## LiWF6 [Fm-3m], Br atom occupying a F lattice site, substituted fraction x = 1/24
SOGGA results
N(E) within ~0.4 eV of E_F: 0.975 states/eV per atom

## Ca4Ag4Bi3Sb [Pm]
r²SCAN+D3(BJ)-ATM results
cell volume per atom: 25.7 Å3/atom

## Co5CuGa4 [P4/mmm], (110) face, t_film = 8.0 Å
HSEsol results
calculated bandgap energy: 0.00 eV

## Ba2Ir2BGe2 [C2/m], (010) face, t_film = 8.6 Å
PET-OMAD-S (machine-learned potential) results
γ_surf: 1.14 J/m2